DFT results

[DFT (r2SCAN)] MoN4W in P-6m2, (1,1) superlattice: atomic volume = 9.5 A^3/atom
[MACE-MPA-0 (machine-learned potential)] IrPtSi2 in P21/c, (2,2) superlattice: atomic volume = 14.9 A^3/atom
[PET-OMat-S (machine-learned potential)] LuNi2Sb in P63/mmc: atomic volume = 16.9 A^3/atom
[DFT (r2SCAN)] Ba3O2Sn2Sr3 in R-3m, (1,1) superlattice: atomic volume = 30.0 A^3/atom